Simulation summary

| Formula | Symmetry | Case | Method | Mean distance to the nearest neighbour [Å] | Distance between the film's outermost nuclei [Å] | Shortest distance between two atoms [Å] |
|---|---|---|---|---|---|---|
| rhombohedral scandium hafnium phosphide ScHfP2(10-10) slab | #166 | 6.4 Å thick film | DFT-r2SCAN | 2.481 | 5.486 | 2.411 |
| orthorhombic cadmium zinc sulfide CdZnS2(1 1 0) slab | #33 | 10.3 Å thick film | DFT-HSE06 | 2.344 | 10.54 | 2.245 |